Q: What does AM05 give for orthorhombic Cd2 In1 Li1 Se2 Te2 (space group Fmm2)?
A: The heat of formation is -0.60 eV per atom.